Computed values

Within HSE, Hf substituting for Nb (8-fold site) in Nb5Si3 (P63/mcm) (5% Hf) is found to have a density of states within about 0.4 eV of the Fermi level of 0.542 states/eV per atom. Within SOGGA, the ordered Mg0.4Cd0.6S (100) surface (I-4m2, No. 119) (d_slab = 6.1 Å) is found to have an electron affinity of 3.76 eV.